{"compound": "As4 Ni1 Pd3 Ti2 Zr1", "space_group": "Pm", "method": "r2SCAN", "electron occupation of the 4d subshell per zirconium atom": 3.2, "zirconium 4d band centre (filled states only, Fermi level at zero) [eV]": -2.98, "electron occupation of the 3d subshell per titanium atom": 2.9, "titanium 3d band centre (filled states only, Fermi level at zero) [eV]": -2.18, "electron occupation of the 3d subshell per nickel atom": 8.9, "nickel 3d band centre (filled states only, Fermi level at zero) [eV]": -2.08}